Simulation summary

c-silicon, substitutional Sn dopant neighboring the vacancy, net spin moment: 1 μB for charge +1, 2 μB for charge 0 by HISS (remark: it has rearranged away from the named sites; the spin is unsure; the carrier changes its orbital on the way; from an extrapolated curve; such barriers missed their lab check, and real ones can be far lower) -> classical activation energy for hole capture at charge 0, from the CC diagram 0.24 eV
wurtzite ZnO (P63mc), S on O's site next to interstitial H, charge +1 by DFT (r2SCAN) -> average net Bader charge of 2 zinc atoms at a distance of 3.5 Å from the defect centre 1.28 e, average net Bader charge of 2 oxygen atoms at a distance of 3.7 Å from the defect centre -1.28 e, Q_Zn (Bader, single atom at r = 4.2 Å from the defect centre) 1.26 e
rutile tin dioxide, substitutional Al on the Sn site, spin-1 center in the +1 charge state, symmetry close to C1 by PBEsol on HSE06 geometries (remark: not a gapped ground state in this method) -> total spin population on the Al atoms -0.01 electrons, total spin population on the O atoms 2.06 electrons, total spin population on the Sn atoms -0.05 electrons
amorphous ternary oxide containing gallium and zinc in a mole ratio of 1 to 2, Zn atom (bonded to 4 O at 1.94 to 2.47 Å), sample 2, generated by quenching, no defect introduced by DFT (r2SCAN) (remark: such values missed their lab check; a learned potential made the glass) -> ⁶⁷Zn NQCC (C_Q) 38.9 MHz, electric-field-gradient (EFG) asymmetry η 0.68
amorphous ternary oxide containing indium and zinc in a mole ratio of 5 to 1, O atom (bonded to 4 In; 2.14 Å from the defect) at an O vacancy (charge +2; the missing O was bonded to 3 In; nearest metals In at 2.0 Å, In at 2.3 Å, In at 2.7 Å, In at 3.2 Å and In at 3.3 Å) by LAK on r2SCAN geometries (remark: such values missed their lab check; a learned potential made the glass) -> ¹⁷O quadrupole coupling constant (C_Q) -3.29 MHz
unsupported 8-cation-layer HfO2 (001) slab cleaved from the tetragonal P42/nmc phase, indexing cell: 3.6 × 3.6 × 5.2 Å, in-plane lattice: relaxed, reference area: as cut, surfaces: bare by one-shot HSE06 on r2SCAN+rVV10 orbitals and geometries (remark: not checked against measurements) -> bulk energy difference ΔE, parent phase minus monoclinic (P21/c) phase 155.5 meV per cation
the reaction HCO* → CH* + O* on Rh(211) by optB88-vdW//rev-vdW-DF2 (remark: not checked against measurements) -> ΔrE for separately adsorbed species -0.37 eV
ordered Hf0.5Zr0.5O2 (P21), interstitial P atom, chemically ordered alloy by DD-RSH-CAM (remark: a lower state may be missing; this method missed its lab check) -> most positive stable charge 5 e